Calculated properties

cubic Laves phase YbRh2 was studied in DFT (r2SCAN), where its largest spin moment within a sphere equals 0.45 μB.
Within DFT (r2SCAN), the 119Sn Mössbauer spectrum of Na2Cu2SnS4 (space group C2/m) is found to have an isomer shift against CaSnO3 or SnO2 (Sn) of 1.59 mm/s, a quadrupole splitting (Sn) of 0.24 mm/s, a field gradient Vzz (Sn) of -2.79 ×10²¹ V/m² and a field gradient's asymmetry (Sn) of 0.38.
Within DFT (r2SCAN), La5Ru2Bi (space group I4/mcm) is found to have an electrons per atom (filled shells, Bi 6s) of 1.6, a band centre from the Fermi level (filled shells, Bi 6s) of -10.93 eV, an electrons per atom (filled shells, Bi 6p) of 3.7 and a band centre from the Fermi level (filled shells, Bi 6p) of -2.49 eV.
Within r²SCAN+rVV10, PuMg2Sb2 (space group P-3m1) is found to have a nearest neighbours (Mg–Sb) of 2.83 Å and a nearest neighbours (Pu–Sb) of 3.25 Å.
Within DFT (r2SCAN), LaMgFe2Al7 (space group Pbam) is found to have an electrons per atom (filled shells, Al 3p) of 2.2 and a band centre from the Fermi level (filled shells, Al 3p) of -3.36 eV.
calcium sodium phosphate (space group Cmcm) was studied in DFT (r2SCAN), where its mean electron effective mass equals 0.51 electron masses.
SbAsTe3 (space group Pnma) was studied in r²SCAN+rVV10, where its formation energy equals 0.0 eV per atom.
Within r²SCAN+U+rVV10, Tl3Cu2PdBr8 (space group P-3m1) is found to have a plasma frequency of 1.09 eV, a rms Fermi velocity of 2.34 ×10⁵ m/s, a resistivity times mean free path of 103 ×10⁻¹⁶ Ω m², a lowest plasma frequency of 0.35 eV, a highest plasma frequency of 1.31 eV and a resistivity times mean free path along best axis of 72.0 ×10⁻¹⁶ Ω m².
SnSi23 (space group Pm-3n) was studied in DFT (r2SCAN), where its plasma frequency equals 1.88 eV, its rms Fermi velocity equals 3.71 ×10⁵ m/s and its resistivity times mean free path equals 55.8 ×10⁻¹⁶ Ω m².
Ge4Te9 (space group Pca21) was studied in r²SCAN+rVV10, where its nearest neighbours (Ge–Te) equals 2.57 Å.
La2Ni8Sb (space group Amm2) was studied in DFT (r2SCAN), where its net magnetic moment equals 0.0 μB per atom.
Y2MnRuSi2 (space group P-4m2) was studied in DFT (r2SCAN), where its electrons per atom (filled shells, Si 3p) equals 3.1 and its band centre from the Fermi level (filled shells, Si 3p) equals -2.96 eV.